Rb6Au2Se (space group Immm), (012) surface by r²SCAN+rVV10 → work function 1.92 eV
ScNiSn (space group Pnma), (210) surface, no spin by r2SCAN → surface energy γ 1.34 J/m^2
CuHg2GaS4 (space group I-42m) by r2SCAN → modulus of rigidity 22 GPa, Young's modulus 60 GPa
Li2B2O4(OH)4 (space group P21/c) by r²SCAN+rVV10 → mass density 2.09 g cm⁻³, energy relative to competing phases 97 meV/atom, E_coh per atom 4.62 eV/atom; vs expt.: density 1.97 g/cm³ (measured density)
Ge4Sb2Te7 (space group R-3m) by r²SCAN+rVV10 → modulus of rigidity 29 GPa, Young's modulus 70 GPa
Hf6Co23 (space group Fm-3m) by PBEsol+DMFT at 600 K with a fixed double counting → percentage of magnetic-ion-derived states at the poorer edge of the DMFT gap Eg, reported as 0 if Eg is zero or set by a wide band 0.00 %, mean persistent Co moment (DMFT) 0.53 Bohr magnetons
MgIn8 (space group I4/mmm) by r2SCAN → mass density 6.86 g cm⁻³, E_coh per atom 2.35 eV/atom, total density of states (TDOS) at EF 0.34 per eV per atom
ErCr4Al8 (space group I4/mmm) by r2SCAN (remark: 4f moments left out) → magnetic moment 0.00 Bohr magnetons per atom
GaO (space group Imm2), (132) surface by r2SCAN → surface energy γ 1.18 J/m^2
ScZr9Al2 (space group P4/mmm) by r2SCAN → magnetic moment 0.00 Bohr magnetons per atom
Mg2RhCu3 (space group R-3m), (21-31) surface plane by r2SCAN → work function 3.95 eV
Ca2ZrTiSi2O10 (space group P-1) by r2SCAN → mass density 3.73 g cm⁻³, energy relative to competing phases 10 meV/atom, E_coh per atom 6.64 eV/atom
La6WO12 (space group R-3) by HSE06 → calculated bandgap 4.72 eV
Cu2InAlS4 (space group I-4) by r2SCAN → magnetic moment 0.00 Bohr magnetons per atom
Li2MnSiS4 (space group I-4) by HSE06 → magnetic moment 0.00 Bohr magnetons per atom
ScTi4N5 (space group Immm) by r2SCAN → mass density 5.19 g cm⁻³, energy relative to competing phases 13 meV/atom, E_coh per atom 6.65 eV/atom, total density of states (TDOS) at EF 0.37 per eV per atom
FeCoSi (space group Pnma) by r2SCAN → bulk modulus B 198 GPa
La5Ag3 (space group P4/mmm), (103) surface plane by r2SCAN → surface energy γ 0.85 J/m^2
Ti3Mo3B4 (space group Amm2), (010) surface plane by r2SCAN → work function 3.82 eV
SrCu3Sn4O12 (space group Im-3) by r²SCAN+U → modulus of rigidity 99 GPa, Young's modulus 254 GPa
LiCa2C3H (space group P4/mbm) by r²SCAN+rVV10 → modulus of rigidity 46 GPa, Young's modulus 115 GPa
antifluorite dipotassium sulfide by AFQMC on cohesion (with the RPA's size correction) → AFQMC cohesive energy 2.829 eV/atom, relative correlation contribution to the cohesive energy 35 %; vs expt.: cohesive energy 2.89 eV per atom (heats of formation)
LaB3O6 (lanthanum metaborate) (space group C2/c) by r2SCAN → bulk modulus B 128 GPa
Li4Fe3GaO8 (space group R-3m) by r²SCAN+U → magnetic moment 0.00 Bohr magnetons per atom